First-principles data

When the (101) surface of Ru2IrCuAl2 (No. 123) (film 8.4 angstroms in thickness) is calculated with PET-MAD-S 1.6 (machine-learned potential), the specific surface energy is 2.65 J/m².

We ran PBEsol+D3 on the (100) surface of RbSnCl3 (No. 11) (film 16.5 angstroms in thickness) (remark: doubtful: it includes the strain energy of another functional's geometry) and found that its specific surface energy is 0.28 J/m².

We ran MEAM (force field) on the (001) surface of CoPt (No. 129) (film 7.2 angstroms in thickness) and found that its specific surface energy is 2.23 J/m².

When the (101) surface of YCoSb2 (No. 129) (film 7.8 angstroms in thickness) is calculated with DFT-PBEsol, the specific surface energy is 0.96 J/m².

When the (100) surface of Rb2NbO3F (No. 107) (film 4.0 angstroms in thickness) is calculated with DFT-HSE06, the specific surface energy is 0.39 J/m².

When the (100) surface of Rh2AgGa2 (No. 127) (film 7.1 angstroms in thickness) is calculated with HSEsol (remark: doubtful: it includes the strain energy of another functional's geometry), the specific surface energy is 1.96 J/m².

When the (10-10) surface of Ti6Ga2As (P-62m) (18.1 Å film) is calculated with DFT-PBEsol, the specific surface energy is 2.31 J/m².

We ran mBEEF on the (11-20) surface of RbCrSe2 (No. 166) (film 5.7 angstroms in thickness) (remark: doubtful: it includes the strain energy of another functional's geometry) and found that its specific surface energy is 0.43 J/m².

When the (010) surface of Sn2Si5C (No. 8) (film 3.9 angstroms in thickness) is calculated with PET-OMAD-S (machine-learned potential), the specific surface energy is 0.93 J/m².

We ran DFT-PBEsol on the (001) surface of YbVO3 (Pnma) (5.2 Å film) and found that its specific surface energy is 1.31 J/m².

We ran HISS on the (110) surface of Hf3Ti2N5 (No. 139) (film 8.8 angstroms in thickness) (remark: doubtful: it includes the strain energy of another functional's geometry) and found that its specific surface energy is 1.60 J/m².

We ran DFT-PBEsol on the (010) surface of W2CoNi (No. 12) (film 4.2 angstroms in thickness) and found that its specific surface energy is 2.78 J/m².

When the (111) surface of Pd2Ni6N (No. 225) (film 12.7 angstroms in thickness) is calculated with SevenNet-l3i5 (machine-learned potential), the specific surface energy is 1.58 J/m².

When the (101) surface of Zr4CoGa (No. 124) (film 8.3 angstroms in thickness) is calculated with DFT-HSE06 (remark: doubtful: it includes the strain energy of another functional's geometry), the specific surface energy is 1.75 J/m².

We ran SevenNet-0+D3(BJ) (machine-learned potential) on the (110) surface of Sr2OTe (Cmcm) (12.2 Å film) and found that its specific surface energy is 0.71 J/m².

When the (110) surface of MgScIrNi (No. 216) (film 4.4 angstroms in thickness) is calculated with vdW-DF3-opt2 (remark: doubtful: it includes the strain energy of another functional's geometry), the specific surface energy is 1.60 J/m².

We ran EAM (force field) on the (10-10) surface of CoAg (No. 164) (film 9.3 angstroms in thickness) and found that its specific surface energy is 1.00 J/m².

We ran LAK on the (11-20) surface of Mg2Pb3S4Se (R-3m) (6.0 Å film) (remark: doubtful: it includes the strain energy of another functional's geometry) and found that its specific surface energy is 0.54 J/m².

When the (110) surface of Mg2La3In (No. 123) (film 11.0 angstroms in thickness) is calculated with MS1 (remark: doubtful: it includes the strain energy of another functional's geometry), the specific surface energy is 0.78 J/m².

When the (10-10) surface of Hf6VAs2 (P-62m) (19.1 Å film) is calculated with DFT-PBEsol, the specific surface energy is 1.69 J/m².

When the (10-10) surface of Sr6AlSb2 (No. 189) (film 7.5 angstroms in thickness) is calculated with DFT-PBEsol, the specific surface energy is 0.47 J/m².

We ran DFT (LDA) on the (10-10) surface of YRuCo2Ga4 (No. 166) (film 4.7 angstroms in thickness) (remark: doubtful: it includes the strain energy of another functional's geometry) and found that its specific surface energy is 1.91 J/m².

When the (10-11) surface of MgNi2In4 (R-3m) (11.1 Å film) is calculated with WC (remark: doubtful: it includes the strain energy of another functional's geometry), the specific surface energy is 1.00 J/m².

When the (001) surface of Cs2VF4 (No. 139) (film 21.9 angstroms in thickness) is calculated with vdW-DF-C09 (remark: not the ground state; doubtful: it includes the strain energy of another functional's geometry), the specific surface energy is 0.24 J/m².